- ordered Zr0.4Ti0.6N (I4/mmm, no. 139), +1.5% biaxial strain parallel to (001): PET-MAD-S 1.6 (machine-learned potential) volume per atom 11.0 Å³/atom
- strontium yttrium cobalt oxide SrY2CoO5 (Immm, no. 71): DFT-PBEsol E_f -2.79 eV per atom
- rutile VO2 (P42/mnm): rev-vdW-DF2 magnetization M 0.33 μB/atom
- Sn2SiGeTe8 (Pmmm): DFT (LDA) near-Fermi-level density of states (DOS, window half-width ≈ 0.4 eV) 0.820 states/eV per atom
- barium copper indium hydride BaCuInH6 (F-43m, no. 216): DFT-PBEsol calculated density 4.739 g/cm3, mean nearest-neighbour distance 1.897 Å, lattice parameter along the a axis 7.669 Å, mean In-site bond distance (CN = 6) 2.080 Å
- Ti4C3N (Pm-3m, no. 221), -1.6% biaxial strain parallel to (001): GFN1-xTB (tight binding) E_strained − E_unstrained 7.584 meV atom⁻¹, average in-plane stress (σ_xx + σ_yy)/2 (tensile > 0) -8.465 GPa
- Cd2AsBr (P-6m2, no. 187): DFT (LDA) volume per atom 23.9 Å³/atom
- hafnium tin oxide HfSn3O8 (I-42m, no. 121), with the lattice vectors of HfZr3O8: DFT-PBEsol (remark: doubtful) hole conductivity effective mass (directional harmonic mean) 3.065 m₀
- Cd3SeTe2 (Imm2, no. 44), -1.5% biaxial strain parallel to (010): HSE06@PBE calculated minimum direct band gap 1.182 eV
- ordered Hf0.5Zr0.5SnS4 (C2/m, no. 12): PET-OMAD-S (machine-learned potential) E_f -0.96 eV per atom
- rock salt titanium(III) nitride (Fm-3m, no. 225): PBE+rVV10L c44 164.0 GPa, ν_H 0.229, longitudinal sound velocity v_l (polycrystalline) 10.02 km s⁻¹, aggregate shear-wave velocity V_S 5.946 km s⁻¹, θ_D^el 924.1 K [expt.: C44 163 GPa (cubic), Poisson's ratio 0.25, longitudinal speed of sound 9.4 km/s (Brillouin scattering), transverse speed of sound 5.72 km/s (Brillouin scattering), Debye temperature 636 K (B1, calorimetric, computed per mole of metal atoms only, low-temperature specific heat)]
- germanium(II) selenide, 2D sheet, biaxial strain ε_∥ = +3%: DFT-PBEsol VBM depth below vacuum 4.78 eV